Computed values

monoclinic hafnium oxide, interstitial Co atom (Coᵢ), charge +2, spin 1/2, about Ci symmetry, nucleus: Hf with 7 O at 2.02 to 2.27 Å, 3.29 Å from the atom with the most spin, mean of 2 alike by HSE06 (remark: hardly checked against measurements for such a metal; the isotropic part lacks core polarization) → isotropic hyperfine coupling constant of ¹⁷⁷Hf 2.03 MHz, ¹⁷⁷Hf dipolar HFC A_dip (A∥ = A_iso + 2A_dip) 0.16 MHz